First-principles data

Ta2Ga3 (C2/m) / r²SCAN / average interband ε₂ between 800 and 2500 nm 28
ScTaMn4 (R3m) / r²SCAN / average interband ε₂ between 800 and 2500 nm 39
BaIn2Ge (Cmcm) / r²SCAN / average interband ε₂ between 800 and 2500 nm 26
Ni2VGa (P4/mmm) / r²SCAN / average interband ε₂ between 800 and 2500 nm 34
Co2As (P-62m) / r²SCAN / average interband ε₂ between 800 and 2500 nm 35
TiNbAl (Pnma) / r²SCAN / average interband ε₂ between 800 and 2500 nm 42
La4InTe2Se (P2/m) / r2SCAN+rVV10 / average interband ε₂ between 800 and 2500 nm 18
Np2N (P-3m1) / r²SCAN / average interband ε₂ between 800 and 2500 nm 37